Computed values

Compound, Space group, measured, Theory, Result
HfMoN2 (hafnium molybdenum nitride), No. 25, -, SevenNet-0 (machine-learned potential), shear modulus (Hill average) 112.0 GPa; Young's modulus (Hill average) 302.7 GPa; Poisson's ratio (Hill average) 0.351; longitudinal speed of sound in a polycrystal 6.495 km/s; transverse speed of sound in a polycrystal 3.115 km/s; elastic Debye temperature 470.7 K
BaAlSiH, P3m1, -, rVV10, shear modulus (Hill average) 38.01 GPa; Young's modulus (Hill average) 90.89 GPa; elastic constant C11 123.3 GPa; elastic constant C12 29.34 GPa; elastic constant C13 23.92 GPa
YAgZnP2, P3m1, -, PET-MAD-S 1.6 (machine-learned potential), shear modulus (Hill average) 17.39 GPa; Young's modulus (Hill average) 48.84 GPa; elastic constant C11 141.6 GPa; elastic constant C12 63.00 GPa; elastic constant C13 51.25 GPa; elastic constant C33 148.6 GPa
PtRuNi2Si4, Pm, -, SevenNet-0 (machine-learned potential), shear modulus (Hill average) 45.83 GPa; Young's modulus (Hill average) 125.8 GPa
TaZrTi2O8 (tantalum zirconium titanium oxide), No. 35, -, SevenNet-0 (machine-learned potential), shear modulus (Hill average) 79.64 GPa; Young's modulus (Hill average) 210.5 GPa; Poisson's ratio (Hill average) 0.321; longitudinal speed of sound in a polycrystal 7.202 km/s; transverse speed of sound in a polycrystal 3.695 km/s; elastic Debye temperature 541.8 K
MgZn5O6, R3, -, SevenNet-0 (machine-learned potential), shear modulus (Hill average) 40.48 GPa; Young's modulus (Hill average) 110.1 GPa; elastic constant C11 186.5 GPa; elastic constant C12 111.2 GPa; elastic constant C13 94.86 GPa; elastic constant C33 200.8 GPa
Al4P2AsSb, No. 160, -, GFN1-xTB (tight binding), shear modulus (Hill average) 16.46 GPa; Young's modulus (Hill average) 45.76 GPa; elastic constant C11 108.4 GPa; elastic constant C12 60.28 GPa; elastic constant C13 40.02 GPa; elastic constant C33 127.9 GPa
NaAgSe (sodium silver selenide), No. 129, -, PBE+D3(BJ), shear modulus (Hill average) 18.79 GPa; Young's modulus (Hill average) 49.28 GPa; elastic constant C11 74.88 GPa; elastic constant C12 22.20 GPa; elastic constant C13 31.21 GPa; elastic constant C33 73.64 GPa
Cu2GaBS4, No. 82, -, PET-OMAD-S (machine-learned potential), shear modulus (Hill average) 45.68 GPa; Young's modulus (Hill average) 118.8 GPa; elastic constant C11 138.1 GPa; elastic constant C12 79.86 GPa; elastic constant C13 79.53 GPa; elastic constant C33 140.5 GPa
Ti2Ni2AlP, R3m, -, PET-OMat-S (machine-learned potential), shear modulus (Hill average) 78.06 GPa; Young's modulus (Hill average) 197.4 GPa; elastic constant C11 239.9 GPa; elastic constant C12 89.82 GPa; elastic constant C13 84.84 GPa; elastic constant C33 258.8 GPa
Ga6PAs5, No. 156, -, SevenNet-l3i5 (machine-learned potential), shear modulus (Hill average) 30.97 GPa; Young's modulus (Hill average) 79.68 GPa; elastic constant C11 108.5 GPa; elastic constant C12 42.39 GPa; elastic constant C13 35.57 GPa; elastic constant C33 115.5 GPa
zinc-blende CdSe, No. 216, "CdSe (F-43m): Young's modulus 53 GPa (film, on GaSb (211)B substrate, nanoindentation); CdSe (P63mc): shear modulus 15.3 GPa", LDA, shear modulus (Hill average) 15.83 GPa; Young's modulus (Hill average) 43.80 GPa; elastic constant C11 74.56 GPa; elastic constant C12 56.60 GPa; elastic constant C44 23.14 GPa